{"compound": "SnPt2S2Se4", "space_group": "Cm", "method": "rVV10", "lowest optical phonon at the zone centre (negative if imaginary) [cm⁻¹]": 65.90}
{"compound": "GaAl3P2Bi2", "space_group": "R3m", "system": "-1.5% biaxial strain in the (0001) plane", "method": "MACE-MPA-0 (machine-learned potential)", "lowest optical phonon at the zone centre (negative if imaginary) [cm⁻¹]": 32.94}
{"compound": "LiHg2BSe4", "space_group": "I-4", "method": "PET-MAD-S 1.6 (machine-learned potential)", "lowest optical phonon at the zone centre (negative if imaginary) [cm⁻¹]": 32.89}
{"compound": "ThSi2-type yttrium disilicide", "system": "biaxial ε∥ = +1.5%, (110) plane", "method": "r²SCAN", "lowest optical phonon at the zone centre (negative if imaginary) [cm⁻¹]": 100.5}